First-principles data

[r2SCAN meta-GGA] Mn at the Cu(111)/Al-terminated wurtzite AlN(0001) coincidence interface, one solute atom per 0.72 nm², matched at 13:9 surface cells, rotated by 13.9°, AlN strained by -2.2% and -2.2% (remark: not checked against measurements; an idealized interface, with no sites tried inside the AlN; the host has moments that may be an artifact; the conductor would break within itself first; includes a transfer of charge that parted faces wouldn't have): free-surface segregation energy from a substitutional site in bulk Cu (negative if bound) (solute on the AlN fracture surface) = 0.38 eV